First-principles data

DD-PBE0 on HSE06 geometries gives the (W(Hf)–C(O)) defect complex in monoclinic hafnium(IV) oxide (charge -1, spin 1/2, on the O site with 4 Hf at a mean 2.20 Å, about C1 symmetry, nucleus: Hf with 7 O at 2.04 to 2.27 Å, 3.43 Å from the atom with the most spin) (remark: hardly checked against measurements for such a metal; the isotropic part lacks core polarization) a ¹⁷⁷Hf Fermi contact hyperfine interaction of 17.2 MHz and a ¹⁷⁷Hf anisotropic hyperfine parameter b (A∥ = a + 2b) of -0.42 MHz.